Computed values

formula  space group  method  remark  energy of mixing from Ni2AuZn and Pd2AuZn in the P4/mmm structure [meV/atom]
Ni3PdAu2Zn2  #69  SevenNet-l3i5 (machine-learned potential)  doubtful: the cell and its end members may not have kept one structure  14.33